DFT results

crystal & symmetry & case & method & result \\
\hline
VMo7 & P4/mmm & Cr substituting for Mo (site 2 of 4), 1 in 28 & MACE-MPA-0 (machine-learned potential) & substitution energy E_sub 0.31 eV \\
Bi₂Se₂Te & R3m & isolated sheet, 1 layer & PET-OMat-S+D3(BJ) (machine-learned potential) & cleaving energy 0.38 J/m^2 \\
AuCa₂Pt & Fm3̄m & Y-for-Ca substitution, 1 in 16 & HISS & density of states within about 0.4 eV of the Fermi energy 0.396 states/eV per atom \\
CGe₉ & R3m & Ga-for-Ge substitution (site 8 of 9), 1 in 36 & r2SCAN & lattice parameter a 3.874 angstrom; c lattice constant 47.74 angstrom; ⟨dNN⟩ at the dopant site 1.989 angstrom; volume change per atom -0.110 % \\